compound, symmetry, case, method, remark, result
Ni1 Si1, Pnma, "pair of off-center substitutional C atoms on Ni sites, MnP-type lattice, supercell with 96 lattice sites, relaxed separation 3.23 Å, nominal site separation 3.34 Å, bridged by 1 host atom, 4 Si and 1 Ni in the coordination shell of each C", DFT-r2SCAN, "not checked against measurements; may include binding to the vacancy beside C; the interaction reaches far, so further shells and periodic images may matter", pair binding energy (positive when binding is favorable) -0.024 eV
Cu, Fm-3m, "Mn-O pair (Mn on Cu's site and interstitial O), 108-site supercell, 4.07 Å apart, sharing 1 host neighbour, O beside 6 Cu", PBEsol on rescaled r2SCAN geometries, not checked against measurements, pair binding energy (positive when binding is favorable) 0.027 eV
Ru, P6_3/mmc, "Si-Cl complex (substitutional Si and off-center substitutional Cl on two Ru sites), 96-site cell, d_pair = 3.70 Å, site-to-site distance 4.27 Å, 3 host neighbors in common, CN(Cl–Ru) = 3", PBEsol on rescaled r2SCAN geometries, "the same calculation in r2SCAN missed its lab check on indium's pairs in Cu and Ag; may include binding to the vacancy beside Cl; the interaction reaches far, so further shells and periodic images may matter", pair binding energy (positive when binding is favorable) -0.130 eV
one W atom on defect-free freestanding single-layer 1T-PtSe2, -, -, r2SCAN+rVV10, "this method missed its lab check; may not be converged; at its deepest site the atom has taken the place of one Pt, which it pushed off", "E_bind at the most favourable binding site, free-atom reference, positive when bound 5.49 eV; adsorption energy at the most stable site relative to bulk W, negative if more stable than the bulk 2.87 eV"
single Ca atom on freestanding 1T-TiS2 monolayer with two S vacancies at nearest sites on opposite faces, -, -, HSE06+rVV10 on r2SCAN+rVV10 geometries, the same calculation in r2SCAN+rVV10 missed its lab check; includes a lasting relaxation of the sheet; the empty opening is metastable, "E_bind at the most favourable binding site, free-atom reference, positive when bound 4.42 eV; most favourable site energy, adatom on the perfect sheet taken as zero -0.06 eV"
NiAl, Pm-3m, "Cu-O pair (Cu on Ni's site and O off-centre on a vacant Ni site), CsCl type structure, 108-site supercell, 5.71 Å apart, on lattice sites 4.96 Å apart, sharing no host neighbours, O beside 4 Al and 1 Ni", RPBE on rescaled r2SCAN geometries, not checked against measurements; may include binding to the vacancy beside O, pair binding energy (positive when binding is favorable) 0.007 eV